DFT results

O₂(ads) → 2 O(ads) on Rh(111) with 9.9 preadsorbed O atoms per nm², in-plane cell area 1.01 nm² by rev-vdW-DF2 (remark: this method missed its lab check on clean surfaces' barriers; the layer rearranges into a higher form than its reference, and a lower one may exist; the search may have missed a lower arrangement of the layer) → Ea,rev (from separately adsorbed products) 2.23 eV